DFT results

PBEsol ΔSCF on r2SCAN geometries gives an O atom (bonded to 1 Ti at 1.79 Å and 1 Hf at 1.99 Å with an angle of 148°; bonded to the added Ti; 4.2 Å into the monoclinic HfO2(010) from the electrode's outer plane) at Ti on Hf's site (3.3 Å into the monoclinic HfO2(010) from the electrode's outer plane) in a stack of monoclinic HfO2(010) sandwiched between TiN(001) electrodes (remark: atoms' shifts narrowly missed their lab check; one small model of the interface; the stack has a lower, rebuilt form; includes a wider rearrangement of the stack; the shift's zero is unsure by a few tenths of an eV) an O 1s binding energy minus its mean over atoms 3 to 5.5 Å from the metal in monoclinic HfO2(010) without the defect of -0.37 eV, a frozen-orbital (initial-state) contribution to the O 1s BE shift relative to the mean line of defect-free monoclinic HfO2(010) at 3–5.5 Å from the metal of 0.21 eV and a screening part of the O 1s XPS chemical shift, measured from the mean line position 3–5.5 Å away from the metal in (010)-oriented monoclinic HfO2 with the defect absent of -0.58 eV. RPBE on r2SCAN+rVV10 geometries predicts that single Ni atom on freestanding pristine monolayer GaSe (remark: the same calculation in r2SCAN+rVV10 missed its lab check) has an E_bind at the most favourable binding site, free-atom reference, positive when bound of 3.25 eV and a transition-state energy for penetration relative to the free atom of -1.90 eV. PBEsol gives the band of the symmetric C-H stretch of CH3 bonded to three Ru (one mode per cell) at the reacting site before the step Me* + H* → CH4 (earlier: CH4 dissociates at a bond to H) on uncovered (0001) face of ruthenium (computational cell 1.0 nm² in area) (remark: not checked against measurements) an IR intensity per cell from the dynamic dipole normal to the surface of 0.1 km/mol. transition-state theory on r2SCAN+rVV10 gives pentanenitrile adsorbed on amorphous Al2O3 surface with an OH density of 7.2 nm⁻² (1.11 nm² supercell, gas pressure 10 Pa) (remark: not checked against measurements; one patch of a glass that a learned potential made; the slab has a lower form) a common logarithm of the fraction of sites occupied by the intact molecule at equilibrium at 250 °C, disregarding reactions of -3.1. r2SCAN+rVV10 predicts that an inhibitor layer of ethanol (bound by EtOH + OH* → C2H5O* + H2O) on hydroxylated m-ZrO2(-111) with 4.5 × 10¹⁴ bridging OH/cm² (0.8 molecules per nm² in a 1.33 nm² surface cell) has a mean d(O-Zr) of the bonds to the surface of 2.21 angstrom, a mean Bader charge of the largest adsorbed fragment of a molecule of -0.70 e and a difference in cell dipole moment, inhibited minus uninhibited surface (positive if its positive end points outward) of 0.13 e Å. rev-vdW-DF2 predicts that the reaction CH2C(CH)CH* → CH2CCH* + CH* on Ru/Si-terminated CsCl-type RuSi(110) (remark: this method missed its lab check) has an energy barrier for the surface reaction from the adsorbed initial state of 1.05 eV. PBEsol gives a single Rh adatom on α-cristobalite SiO2(101) with 4.9 single silanols per nm² (not reacted with the substrate) (remark: the same calculation in r2SCAN+rVV10 missed its lab check; may include a change of the surface itself) an E_b = E_slab + E_atom − E_slab+atom of 1.84 eV. r2SCAN predicts that a Zn atom (bonded to 4 O; 3.54 Å from the defect) at interstitial H (charge -1; as H on metal; nearest metals Ga at 1.5 Å, Zn at 2.2 Å, Zn at 2.3 Å, Zn at 2.9 Å and Zn at 3.4 Å) in amorphous Ga-Zn oxide (Ga:Zn = 1:2) (remark: not checked against measurements; a learned potential made the glass; usually not the lowest form at this charge; without the cell's charged background, about 0.2 eV higher per unit of positive charge; with the core hole its sign may differ) has an initial-state ΔBE(Zn 1s) vs. the Zn mean in the defect-free film of 0.05 eV and an initial-state Zn 1s core-level shift (CLS) from the same atom's binding energy in the pristine structure of -0.03 eV. r2SCAN gives orthorhombic Li4Sr3Sb4 (space group Immm) (r2SCAN-optimized geometry with lattice parameters a < b < c) (remark: without dispersion, so weakly bound layers or chains may lie too far apart; its Fermi surface is small, so slight doping could change this greatly) a ballistic conductance per unit area across the (001) plane of 0.0143 ×10¹⁵ S/m², a ballistic conductance per unit area across the (100) plane of 0.0352 ×10¹⁵ S/m², a ballistic conductance per unit area across the (010) plane of 0.0644 ×10¹⁵ S/m², a ballistic conductance per unit area across the (110) plane of 0.0472 ×10¹⁵ S/m², a ballistic conductance per unit area across the (101) plane of 0.0341 ×10¹⁵ S/m² and a ballistic conductance per unit area across the (011) plane of 0.0585 ×10¹⁵ S/m². transition-state theory on r2SCAN+rVV10 predicts that the reaction Ti-O + H2 → Ti-H + H-O of one molecule with one Ti-O bond in glassy TiO2 (one typical reaction site, bond length 2.22 Å, first shell of the attacked Ti: 6 O, of the leaving O: 4 Ti at 101°, 109° and 141° to the bond) (remark: not checked against measurements; a learned potential made the glass; other bonds change too; the search is unsure in glasses with a metal; reducing the cations instead may be far more favourable; no tunnelling or back reaction) has a decadic logarithm of the rate coefficient in s⁻¹ for a molecule in the site neighbouring the bond at 400 °C of -0.8 and a decadic logarithm of the rate coefficient in s⁻¹ for a molecule in the site neighbouring the bond at 900 °C of 4.7. r2SCAN+rVV10 gives Hf(OiPr)4 adsorbed on Si(100)-(2×1), with one OH and one H on each dimer, and every OH on the same side of the row (molecular adsorption, coverage 0.42 nm⁻²) a minimum Hf-O distance between adsorbate Hf and surface O of 2.35 angstrom, a minimum H-bond length, surface O-H···O (H···acceptor distance) of 1.61 angstrom, a largest Δd(Hf-O) on adsorption of 0.078 angstrom and a largest Δd(C-O) on adsorption of 0.020 angstrom. RPBE ΔSCF on r2SCAN+rVV10 geometries predicts that an F atom (bonded to Si) of intact adsorbed SiF4 on uncovered (110) face of molybdenum (at a coverage of 0.89/nm²) (remark: its lab check passed, but had no case like this; at best metastable, as a reacted form is lower) has a F 1s core-level binding energy relative to E_F (calibrated against one experimental peak) of 685.84 eV. r2SCAN+rVV10 predicts that tricarbonyl(2,3-dimethylbutadiene)ruthenium adsorbed on amorphous Si3N4 with 4.3 NH2 and 4.3 NH per nm² (molecular adsorption, coverage 0.86 nm⁻²) (remark: one small patch, and a learned potential made the glass; the surface is metastable, as it has a lower form) has a closest nonbonded contact between adsorbate O and surface H of 2.49 angstrom. RPBE//rev-vdW-DF2 predicts that the surface reaction HCl(ads) → Cl(ads) + H(ads) on Rh(111) (remark: not checked against measurements) has a reaction energy for separately adsorbed reactants and products of -1.29 eV. PBEsol on HSE06 geometries predicts that the F–F complex (F_i–F_i) in cubic diindium trioxide (charge -1, spin 1/2, about C1 symmetry, nucleus: O with 4 In at 2.13 to 2.20 Å, 2.67 Å from the atom with the most spin) has a ¹⁷O isotropic hyperfine coupling constant of -4.42 MHz, an anisotropic ¹⁷O hyperfine coupling constant b (A∥ = a + 2b) of -15.2 MHz, an e²qQ/h for ¹⁷O of 0.49 MHz and a spin density integrated over the atom's Voronoi cell of 0.093 electrons. B2GP-PLYP-D3(BJ)//ωB97X-D3(BJ) gives the gas-phase dissociative ionization e⁻ + Mo(NtBu)F2 → Mo(NtBu)F + F⁺ + 2 e⁻ (remark: not checked against measurements) a reaction threshold energy from thermochemistry at 0 K of 22.69 eV. LDA predicts that a 5-layer stack of GaS in AbbA BccB AbbA BccB AbbA stacking (atomic planes listed from the bottom, A/B/C for anions and a/b/c for cations) (remark: not checked against measurements) has an interplanar spacing across the van der Waals gap between layers 1 and 2 from the bottom of 3.024 angstrom, an interplanar spacing across the van der Waals gap between layers 2 and 3 from the bottom of 3.018 angstrom, an interplanar spacing across the van der Waals gap between layers 3 and 4 from the bottom of 3.018 angstrom and an interplanar spacing across the van der Waals gap between layers 4 and 5 from the bottom of 3.024 angstrom. rev-vdW-DF2 gives CCH2CH2C* dissociation to CCH2CHC* + H* at the (211) surface of iridium (remark: this method missed its lab check) an energy barrier for the surface reaction from the adsorbed initial state of 0.94 eV. DD-PBE0 predicts that interstitial N2 in amorphous In-Ga-O (In:Ga = 1:1) (adjacent to a void, where the charge 0 state is an N2 molecule with no metal bound to either N, Fermi energy at the conduction band edge, relative to gaseous N2) (remark: a learned potential made the glass; not checked against measurements; without dispersion; one site in one model) has an E_f (q = 0) of 2.09 eV. ωB97X-D3(BJ) predicts that gaseous SnH(CF3)⁻ (doublet, anion of: hydrido(trifluoromethyl)tin) has a tin–hydrogen distance of 1.787 angstrom, a tin–carbon distance of 2.293 angstrom and a bond angle ∠(C–Sn–H) of 89 deg. transition-state theory on r2SCAN+rVV10 predicts that one NH3 molecule in a-Si:H with 10 at.% H (H12Si108 model) (at the bottleneck of one cell, 12-membered Si ring, centered 2.25 Å from the nearest atom of the unperturbed glass, shortest contact H–H 1.79 Å) (remark: not checked against measurements; a learned potential made the glass; bonds of the glass change; may hold only below about 10^-5 Pa; for the intact gas, which may also react with the glass; another electronic state may be lower; a lower path may be missing; uncertain by an order of magnitude or more; a real film may be far more permeable) has a decadic logarithm of the gas permeability coefficient in mol·m⁻¹·s⁻¹·Pa⁻¹ for that cell at infinite dilution and 25 °C of -61.3. r2SCAN on r2SCAN+rVV10 geometries gives a substrate-free HfO2 film 6 cation layers thick, cut parallel to the (001) plane of the tetragonal P42/nmc crystal (Miller indices refer to a 3.6 × 3.6 × 5.2 Å cell, 2 O per 25 Å² cell on each surface replaced by 2 F each) (remark: not checked against measurements) an energy of the parent bulk crystal relative to the bulk monoclinic (P21/c) phase of 147.5 meV per cation. r2SCAN predicts that an interstitial Zn atom (Zn_i) in paratellurite (tellurium(IV) oxide) has a Bader charge of the Zn atom in charge state +2 of 1.31 e and a Bader charge of the Zn atom in charge state 0 of 1.20 e. r2SCAN predicts that an O atom (bonded to 2 In, 1 Ga and 1 Zn; 2.73 Å from the defect) at an O vacancy (charge +2; the missing O was bonded to 1 In and 2 Ga; nearest metals Ga at 2.0 Å, In at 2.1 Å, Ga at 2.3 Å, Zn at 2.7 Å and In at 3.4 Å) in amorphous In-Ga-Zn oxide (In:Ga:Zn = 3:1:1) (remark: such values missed their lab check; a learned potential made the glass) has a ¹⁷O quadrupolar coupling constant C_Q of -3.61 MHz and a quadrupole asymmetry parameter η of 0.67. PBEsol on HSE06 geometries gives Pt at the Ga position (PtGa) in monoclinic InGaZnO4 (indium gallium zinc oxide) (space group P2/m) (Ga and Zn ordered in rows, charge 0, spin 1/2, about Cs symmetry, nucleus: Zn with 4 O at 1.98 to 2.01 Å, 3.11 Å from the atom with the most spin, mean of 2 alike) a ⁶⁷Zn quadrupolar coupling constant C_Q of 6.65 MHz and a spin density integrated over the atom's Voronoi cell of 0.018 electrons. r2SCAN with HSE06 band edges predicts that Cu on Ga's site in zinc-blende GaAs (space group F-43m) (remark: spin-orbit coupling matters here, and is left out; less sure for a partly filled d or f shell; this method missed its lab check) has a (−/0) level relative to the valence band maximum of 0.20 eV, a (−/0) level's depth below the conduction band minimum of 1.15 eV, a (2−/−) level relative to the valence band maximum of 0.56 eV and a (2−/−) level's depth below the conduction band minimum of 0.80 eV. In the lab, GaAs (F-43m) shows a defect level above the valence band of 0.24 eV (for Cu, acceptor, one of five levels) and a defect level above the valence band of 0.14 eV (for Cu, acceptor, second of five levels). In the lab, GaAs (zincblende, F-43m) shows a defect level above the valence band of 0.44 eV (for Cu, acceptor). HSE06 predicts that Sn at the Si position (SnSi) in orthorhombic Si2N2O (disilicon dinitride oxide) (space group Cmc21) (net spin moment: 1 μB for charge -1, 0 μB for charge -2) (remark: one charge is never the lowest (negative U); one vibration describes it poorly; such values missed their lab check) has an electron–phonon coupling strength (Huang–Rhys factor) in charge state -1, from the geometry of charge state -2 of 65, an effective phonon energy ħΩ in charge state -1, along the -1/-2 configuration coordinate of 29 meV, an electron–phonon coupling strength (Huang–Rhys factor) in charge state -2, from the geometry of charge state -1 of 37, an effective phonon energy ħΩ in charge state -2, along the -1/-2 configuration coordinate of 48 meV and an emission linewidth at 0 K for hole capture by the -2 charge state of 0.56 eV. r2SCAN predicts that fluorine trapped by the scandium vacancy in cubic ScAl (space group Pm-3m) (F coordinated by 2 Al and 3 Sc, vacancy formation energy included, F referenced to F2 gas and removed Sc to elemental Sc) (remark: not checked against measurements) has a solution energy without ZPE correction of -2.21 eV and a ZPE-corrected solution energy of -2.20 eV. binary-encounter-Bethe (BEB) theory on Hartree-Fock orbitals with an ωB97M-V threshold gives gaseous W(CO)4(PF3) (name: tetracarbonyl(trifluorophosphine)tungsten) (remark: not checked against measurements; its ionization threshold is unsure; Hartree-Fock's electronic state may differ from DFT's) an ionization rate constant K_iz for Maxwellian electrons at T_e = 2 eV of 7.5e-16 m³/s, an ionization rate constant K_iz for Maxwellian electrons at T_e = 3 eV of 4.5e-15 m³/s, an ionization rate constant K_iz for Maxwellian electrons at T_e = 5 eV of 2.4e-14 m³/s and an ionization rate constant K_iz for Maxwellian electrons at T_e = 10 eV of 1.2e-13 m³/s. r2SCAN gives a Ga atom (bonded to 4 O; 3.45 Å from the defect) at interstitial H (charge -1; as H on metal; nearest metals Ga at 1.6 Å, In at 2.5 Å, Ga at 3.0 Å, Ga at 3.2 Å and Ga at 3.5 Å) in amorphous In-Ga oxide (In:Ga = 1:5) (remark: such values missed their lab check; a learned potential made the glass; usually not the lowest form at this charge) a ⁷¹Ga quadrupole coupling C_Q (eQV_zz/h) of -12.5 MHz and a quadrupole asymmetry parameter η of 0.76. ωB97M-V//ωB97X-D3(BJ) predicts that the breakup of the free negative ion MnO⁻ into atomic manganese and O⁻ (remark: not checked against measurements) has an E_diss at 0 K of 3.51 eV. LDA gives a (110)-oriented SrTiO3/SrZrO3 perovskite superlattice (1:1 cation-layer sequence, relaxed to zero stress, P21, a_pc ≤ b_pc) (remark: not checked against measurements) a lattice constant a of 3.943 angstrom, a unit-cell dimension b of 3.950 angstrom, a c-axis length of 4.018 angstrom, a formula-unit volume of 62.58 Å^3 and a mean interoctahedral B–X–B bond angle of 159.9 deg.